crystal & symmetry & case & functional & result \\
\hline
AuSiP & Cc & - & r2SCAN+D4 & volume 18.7 Å³ per atom \\
K$_2$Zn$_2$O$_3$ & P2$_1$/c & temperature: 300 & r²SCAN & lattice thermal conductivity in its best direction at 300 K by the Boltzmann equation in r2SCAN 4.49 W/(m K); mean lattice thermal conductivity with one isotope of each element at 300 K by the Boltzmann equation in r2SCAN 3.72 W/(m K); mean width of the phonons, as a share of their frequency, in r2SCAN at 300 K 3.1 %; share of the lattice thermal conductivity that is tunnelling between modes in r2SCAN at 300 K 10 %; share of the heat-carrying phonons' scattering that is by four-phonon collisions at 300 K by the Boltzmann equation in r2SCAN 12 %; free path beyond which half of the heat is carried at 300 K by the Boltzmann equation in r2SCAN 21.2 nm \\